LDA run on TaW2B4 (Immm), [100], [010] shear strain component = +1.12% finished: electronic density of states near the Fermi level (within about 0.2 eV) = 0.298 states/eV per atom, strain energy = 1.042 meV per atom, shearing stress (τ) = 3.118 GPa
r²SCAN run on BaPd2AsSb (I4/mmm) finished: electronic density of states near the Fermi level (within about 0.2 eV) = 0.396 states/eV per atom
MS-B86bl run on Pt2CuAl4 (C2/m), at the lattice parameters of Ni2CuAl4 finished: electronic density of states near the Fermi level (within about 0.2 eV) = 0.275 states/eV per atom
LDA run on HfTaS2Se2 (P-3m1) finished: electronic density of states near the Fermi level (within about 0.2 eV) = 0.393 states/eV per atom
r²SCAN run on Pb4HgTe5 (I4/mmm), (001) biaxial strain, ε = -1% (remark: doubtful: the average over energy may be far from the value at the Fermi level itself, and can even change the other way) finished: electronic density of states near the Fermi level (within about 0.2 eV) = 0.173 states/eV per atom
r²SCAN run on HfTaSeTe3 (Pm), (001) biaxial strain, ε = -2% finished: electronic density of states near the Fermi level (within about 0.2 eV) = 0.433 states/eV per atom
r2SCAN+SOC run on Nb3TaMo4 (P4/mmm) finished: electronic density of states near the Fermi level (within about 0.2 eV) = 0.621 states/eV per atom
MS-B86bl run on Hf2WAl2Ga (C2/m) finished: electronic density of states near the Fermi level (within about 0.2 eV) = 0.605 states/eV per atom
HSE run on Si2Te3 (P-31m), [1-100], [11-20] shear strain component = +1.5% finished: electronic density of states near the Fermi level (within about 0.2 eV) = 0.311 states/eV per atom
r2SCAN+SOC run on SnSi2 (Fm-3m) finished: electronic density of states near the Fermi level (within about 0.2 eV) = 0.534 states/eV per atom, average Fermi velocity = 12.04 10⁵ m/s
LDA (VWN) run on SrAuAl2Ge (I4mm) finished: electronic density of states near the Fermi level (within about 0.2 eV) = 0.259 states/eV per atom
r2SCAN-L run on WMn2Ge (P4/mmm), (001) biaxial strain, ε = +1.5% finished: electronic density of states near the Fermi level (within about 0.2 eV) = 0.396 states/eV per atom, average Fermi velocity = 3.531 10⁵ m/s, strain energy = 9.055 meV per atom, average in-plane stress (tensile positive) = 6.442 GPa
HSE run on TiNb3W3Al (R3) finished: electronic density of states near the Fermi level (within about 0.2 eV) = 0.390 states/eV per atom
WC run on Mn2FeGa (P4/mmm) finished: electronic density of states near the Fermi level (within about 0.2 eV) = 0.814 states/eV per atom, average Fermi velocity = 2.575 10⁵ m/s, spin polarization near the Fermi level = 1.08 %, largest local magnetic moment (spin contribution) = 1.890 μ_B, MAE per atom (> 0 for easy axis) = 0.122 meV per atom, uniaxial magnetocrystalline anisotropy constant K_u (positive for easy axis) = 1.662 MJ/m³
LDA run on BaPbAu2As2 (P-3m1), (11-20) biaxial strain, ε = -0.8% finished: electronic density of states near the Fermi level (within about 0.2 eV) = 0.158 states/eV per atom
rSCAN run on Ta2MoFe (Fm-3m) finished: electronic density of states near the Fermi level (within about 0.2 eV) = 0.330 states/eV per atom, average Fermi velocity = 3.889 10⁵ m/s